| crystal | symmetry | case | functional | result |
|---|---|---|---|---|
| Sr2AsCl | R-3m | - | HSE06 hybrid DFT | calculated bandgap energy 2.00 eV |
| B6P | R-3m | (20-25) surface plane | r2SCAN meta-GGA | surface energy per unit area 3.33 J/m2 |